Calculated properties

crystal; space group; case; theory; computed E_g^dir [eV]
silver copper chloride AgCuCl2; P3m1; -; HSE06; 2.046
Al3GaB2N6; P1; on the lattice of Al3InB2N6; PBE; 4.060
InNaI2O6; Pc; +1.5% isotropic strain within the (001) plane; GLLB-SC; 2.168
ordered GeS0.5Se1.5; C2; +1% isotropic strain within the (100) plane; r2SCAN; 2.230